Calculated properties

compound  system  method  remark  shortest Sb-Si distance (center to ligand) [Å]  longest Sb-Si distance (center to ligand) [Å]  Si-Sb-Si angle [degrees]
gaseous Sb(SiMe3)2⁺  singlet, cation of: bis(trimethylsilyl)antimony  ωB97X-D3(BJ)  a ground state's spin is unsure  2.458  2.592  99